r2SCAN gives CaAs2Se4 [C2/c] a mass density of 4.29 g/cm^3, a formation energy ΔE_cp relative to the most competing phases of 118 meV/atom and a cohesive energy (E_coh) of 3.21 eV/atom.
r2SCAN predicts that FeRu4Al3 [P4/mmm] has a mass density of 8.53 g/cm^3, a formation energy ΔE_cp relative to the most competing phases of 29 meV/atom, a cohesive energy (E_coh) of 5.62 eV/atom and a Fermi-level density of states of 0.72 per eV per atom.
r2SCAN predicts that PtNiY [P6_3/mmc] has a mass density of 10.04 g/cm^3, a formation energy ΔE_cp relative to the most competing phases of 90 meV/atom, a cohesive energy (E_coh) of 5.64 eV/atom and a Fermi-level density of states of 0.35 per eV per atom.
r2SCAN predicts that TiTaCr [Imma] has a mass density of 9.86 g/cm^3, a formation energy ΔE_cp relative to the most competing phases of 69 meV/atom, a cohesive energy (E_coh) of 5.31 eV/atom and a Fermi-level density of states of 0.85 per eV per atom.
r2SCAN predicts that HfCu3O5 [P-1] has a mass density of 7.69 g/cm^3, a formation energy ΔE_cp relative to the most competing phases of 86 meV/atom and a cohesive energy (E_coh) of 5.28 eV/atom.
r2SCAN gives Ga2N [P2_1] a mass density of 6.04 g/cm^3, a formation energy ΔE_cp relative to the most competing phases of 39 meV/atom, a cohesive energy (E_coh) of 3.89 eV/atom and a Fermi-level density of states of 0.07 per eV per atom.
r2SCAN gives Co2TaHf [Fm-3m] a mass density of 13.11 g/cm^3, a formation energy ΔE_cp relative to the most competing phases of 44 meV/atom, a cohesive energy (E_coh) of 6.21 eV/atom and a Fermi-level density of states of 0.80 per eV per atom.
r2SCAN gives zeta-Fe2N-type tungsten semicarbide a mass density of 16.89 g/cm^3, a cohesive energy (E_coh) of 7.86 eV/atom and a Fermi-level density of states of 0.454 per eV per atom. In experiments on W2C (hexagonal), the cohesive energy is 8.44 eV per atom (atomization energy from thermochemical data at 298 K). In experiments on W2C (phase not stated), the density is 17.2 g/cm³ (298 K).
r2SCAN predicts that PtMn2SrTe6 [P1] has a mass density of 6.12 g/cm^3, a formation energy ΔE_cp relative to the most competing phases of 67 meV/atom, a cohesive energy (E_coh) of 3.47 eV/atom and a Fermi-level density of states of 0.15 per eV per atom.
r2SCAN gives Mn2GaSi [P4/mmm] a mass density of 6.61 g/cm^3, a formation energy ΔE_cp relative to the most competing phases of 97 meV/atom, a cohesive energy (E_coh) of 3.70 eV/atom and a Fermi-level density of states of 0.53 per eV per atom.
r²SCAN+rVV10 gives Au2O2F6 [P-1] a mass density of 6.31 g/cm^3, a formation energy ΔE_cp relative to the most competing phases of 3 meV/atom and a cohesive energy (E_coh) of 2.80 eV/atom.
r2SCAN gives WCrCoCaSe6 [P3m1] a mass density of 6.31 g/cm^3, a formation energy ΔE_cp relative to the most competing phases of 199 meV/atom and a cohesive energy (E_coh) of 4.09 eV/atom.
r2SCAN predicts that SnIn2Ti [Cmce] has a mass density of 6.44 g/cm^3, a formation energy ΔE_cp relative to the most competing phases of 229 meV/atom, a cohesive energy (E_coh) of 3.17 eV/atom and a Fermi-level density of states of 0.74 per eV per atom.
r²SCAN+rVV10 predicts that HfSbSiSe6 [P-1] has a mass density of 5.39 g/cm^3, a formation energy ΔE_cp relative to the most competing phases of 75 meV/atom and a cohesive energy (E_coh) of 4.08 eV/atom.
r2SCAN predicts that Nb2BeB2 [P4/mbm] has a mass density of 6.55 g/cm^3, a cohesive energy (E_coh) of 6.35 eV/atom and a Fermi-level density of states of 0.405 per eV per atom.
r2SCAN gives Os2MgO6 [Pbcn] a mass density of 8.50 g/cm^3, a formation energy ΔE_cp relative to the most competing phases of 90 meV/atom and a cohesive energy (E_coh) of 5.38 eV/atom.
r²SCAN+rVV10 predicts that MoCu2Te5 [P1] has a mass density of 6.92 g/cm^3, a formation energy ΔE_cp relative to the most competing phases of 51 meV/atom, a cohesive energy (E_coh) of 3.45 eV/atom and a Fermi-level density of states of 0.30 per eV per atom.
r2SCAN gives Th2InLiN4 [Cmmm] a mass density of 8.74 g/cm^3, a formation energy ΔE_cp relative to the most competing phases of 141 meV/atom and a cohesive energy (E_coh) of 5.44 eV/atom.
r2SCAN gives HfCr4C5 [P63/mmc] a mass density of 8.17 g/cm^3, a formation energy ΔE_cp relative to the most competing phases of 257 meV/atom, a cohesive energy (E_coh) of 5.80 eV/atom and a Fermi-level density of states of 0.34 per eV per atom.
r2SCAN gives Cr3BC [Pnma] (NM calculation) a mass density of 6.54 g/cm^3, a cohesive energy (E_coh) of 4.89 eV/atom and a Fermi-level density of states of 0.864 per eV per atom.
r2SCAN predicts that Ir2YO6 [P-31m] has a mass density of 8.43 g/cm^3, a formation energy ΔE_cp relative to the most competing phases of 70 meV/atom and a cohesive energy (E_coh) of 5.59 eV/atom.
r2SCAN gives GaFe2Cs3O6 [P2_1] a mass density of 5.14 g/cm^3, a formation energy ΔE_cp relative to the most competing phases of -4 meV/atom and a cohesive energy (E_coh) of 4.45 eV/atom.
r2SCAN predicts that rock-salt BaO [Fm-3m] has a mass density of 5.98 g/cm^3 and a cohesive energy (E_coh) of 5.20 eV/atom. As measured, BaO (Fm-3m) has a density of 5.992 g/cm³ and a cohesive energy of 235 kcal/mol, or 5.095 eV per atom (rock salt).
r²SCAN+rVV10 predicts that InGaSe [R-3m] has a mass density of 5.62 g/cm^3, a formation energy ΔE_cp relative to the most competing phases of 66 meV/atom, a cohesive energy (E_coh) of 3.18 eV/atom and a Fermi-level density of states of 0.09 per eV per atom.